We ran r²SCAN+rVV10 on SiMe3(NHSiMe3) adsorbed on bare RuAl(110) (coverage 1.00 per nm², reacted: split into Si2C5H16N (on Ru) and CH3 (on Ru), 1 Si-C bond opened) (remark: this method missed its lab check; other products may be lower) and found that its adsorption energy with surface reaction, referenced to the gas-phase molecule (exothermic negative) is -2.08 eV.
We ran HISS on F-doped amorphous In-Ga-O (one F_O, In:Ga = 1:2) (parent site O, CN = 3: Ga (1.78 Å), In (2.05 Å), In (2.12 Å)) (remark: a learned potential made the glass; not checked against measurements; one site in one model; includes a lasting rearrangement of the glass) and found that its charge-state transition level (-/+) under the CBM is 0.08 eV.
When the reaction O-Zr(NMe2)3* + H2O → O-Zr(NMe2)2(OH)* + HNMe2 (co-reactant's ligand exchange; following O-H* + Zr(NMe2)4 → O-Zr(NMe2)3* + HNMe2; the grafted Zr is bonded to one O and one OH of the surface) on low-cristobalite SiO$_{2}$(101) with 4.9 single silanol groups per square nanometre (1.63 nm² supercell) is calculated with r²SCAN+rVV10 (remark: the starting surface has a lower form), the zero-point correction to E$_{ads}$ before reaction is 0.13 eV.
We ran LAK + Boltzmann transport with a constant mean free path on CrGa4 [Im-3m] (r2SCAN structure) (remark: not checked against measurements) and found that its Δρ$_{⊥}$/ρ$_{0}$ (orbital, averaged over three axes, Bλ = 100 T·nm) is 3.0 %, its Δρ$_{⊥}$/ρ$_{0}$ (orbital, averaged over three axes, Bλ = 1000 T·nm) is 140 %, its orbital LMR at B × MFP = 100 T nm (mean of three axes) is 0.98 % and its orbital LMR at B × MFP = 1000 T nm (mean of three axes) is 12 %.
We ran r²SCAN ΔSCF on r²SCAN+rVV10 geometries on an As atom (bonded to 3 Cu of the surface) of reacted AsCl3 (split into As (on Cu) and 3 × Cl (on Cu)) on pristine Cu(111) (adsorbate coverage of 1.14 per nm²) (remark: its lab check passed, but had no case like this; its calibration, in a metal, may not carry over; other products may be lower) and found that its E$_{B}$(As 3d5/2) (E$_{F}$ = 0, calibrated to one experimental line) is 39.93 eV.
We ran rev-vdW-DF2 on the reaction Rh(acac)(cod)* → Rh(cyclo[CCH2CH2CHCHCH2CH2CH])(acac)* + H* on Rh(211) (acac: acetylacetonate, cod: 1,5-cyclooctadiene) (remark: this method missed its lab check) and found that its transition-state energy relative to the adsorbed reactant is 0.17 eV and its transition-state energy relative to the gas-phase reactant is -2.78 eV.
We ran PBEsol on Ag segregated at the Σ5 (210)[001] symmetric tilt grain boundary in fcc Ir (Γ = 1/0.83 atoms/nm²) (remark: the same calculation in r2SCAN missed its lab check) and found that its lowest segregation energy, referenced to a substitutional site in bulk Ir (negative values favour segregation) is -0.98 eV.
We ran HSE06 ΔSCF on a Si atom (bonded to 2 O at 1.59 to 1.62 Å and 2 N at 1.73 Å; bonded to the added O; 3.5 Å into the amorphous Si2N2O from the interface) at a Si dangling bond (backed by two N and one O) with added OH (charge 0; 3.9 Å into the amorphous Si2N2O from the interface) in a stack of Si(001)–Si$_{2}$N$_{2}$O interface (remark: atoms' shifts narrowly missed their lab check; one small model of the interface; the frozen core made Si's shifts 12% too large in test molecules) and found that its Si 2p core-level shift (CLS) referenced to the same atom in the defect-free cell is 0.24 eV.
We ran DD-r²SCAN on an Au interstitial defect in monoclinic hafnium oxide (spin magnetic moments of 0 and 1 μB in charge states +1 and 0, respectively) (remark: one charge is never the lowest (negative U); such values missed their lab check) and found that its vertical optical emission energy, conduction band to defect, charge +1 before capture is 0.79 eV and its vertical photoionization energy for electron emission from charge state 0 is 3.26 eV.
We ran HSE06-D3//r²SCAN+rVV10 on POCl3 adsorbed on hydroxylated α-Al2O3(0001), with 15.3 bridging OH per nm² (coverage 0.73 per nm², intact) (remark: not checked against measurements) and found that its adsorption energy (negative if bound) is -0.68 eV.
We ran G0W0@r²SCAN + r²SCAN relaxation energies on a Co interstitial defect in wurtzite beryllium oxide (remark: a lower state may be missing; less sure for a partly filled d or f shell; an unsure finite-size correction; a charge may not be stable; the host's gap may be too narrow; not converged with the cell's size; not checked against measurements) and found that its charge-state transition level (3-/2-) referenced to the VBM is 9.91 eV.
When O at an interstitial site in amorphous In-Zn oxide (In:Zn = 5:1 at. ratio) (site average, E$_{F}$ at the conduction-band edge, referenced to ½O$_{2}$) is calculated with HSE06 (relaxed in HSE06) (remark: a learned potential made the glass; not checked against measurements, and a related check on crystals missed), the ΔE$_{f}$ (charge 0) is 0.67 eV, the ΔE$_{f}$ (charge -1) is 0.65 eV and the ΔE$_{f}$ (charge -2) is -0.26 eV.